Calculated properties

Task: estimate the HISS result for GaAl4N2As3(11-20) [R3m, rhombohedral] (3.7 Å film) (remark: doubtful: it includes the strain energy of another functional's geometry).
Answer: surface energy γ 0.13 J m⁻²

Q: What does r²SCAN give for Zn_i (q = 0) in La2Pd3ZnGe4 [P-4m2, tetragonal] (30-atom cell)?
A: The maximum change in position of a host atom is 1.134 Å.

Q: What does r2SCAN+D3(BJ)-ATM give for MoVC2 [P-3m1, trigonal]?
A: The electronic density of states near the Fermi level (within about 0.2 eV) is 0.767 states/eV per atom and the mean Fermi speed is 3.019 10⁵ m/s.

Task: estimate the HSE06 result for I substituting for Te in MoCu3Te4 [P-43m] (1 in 16).
Answer: ΔE_sub 0.71 eV

Q: What does r2SCAN+rVV10 give for TaNiAl2 [P4/mmm, tetragonal]?
A: The mean atomic volume is 14.0 A^3/atom.

Q: What does PBEsol give for In_W (12-fold site) in tungsten [Pm-3n, cubic] (1 in 32)?
A: The ΔE_sub is 1.77 eV.

Q: What does PBEsol give for Mn2TiS4 [C2/m, monoclinic]?
A: The electronic density of states near the Fermi level (within about 0.2 eV) is 0.656 states/eV per atom, the spin polarisation near the Fermi level is -10.03 % and the largest atomic spin magnetic moment is 2.404 Bohr magnetons.

Q: What does r²SCAN give for V_Se (q = 0) (site 1 of 3) in CaSn4Se5 [Immm, orthorhombic] (30-atom cell, from the pure elements)?
A: The defect formation enthalpy ΔHf is 3.03 eV.

Q: What does optB88-vdW give for Sr2Pt8Sb5P7 [P1, triclinic] (remark: doubtful: it includes the strain energy of another functional's geometry)?
A: The E_f is -0.61 eV atom⁻¹.

Q: What does r²SCAN give for Ni substituting for Co in delafossite PdCoO2 [R-3m] (1 in 7)?
A: The electronic density of states near the Fermi level (within about 0.4 eV) is 0.242 states/eV per atom, the spin polarisation near the Fermi level is 32.26 %, the M_tot per cell is 1.66 Bohr magnetons and the largest atomic spin magnetic moment is 1.315 Bohr magnetons.

Q: What does PBEsol give for C_B in BaIr2B2 [I4/mmm, tetragonal] (1 in 10)?
A: The ΔE_sub is 1.65 eV.

Task: estimate the HISS result for KGaH2 [Cmcm] (remark: doubtful).
Answer: harmonic mean of the directional hole effective masses 0.323 m_e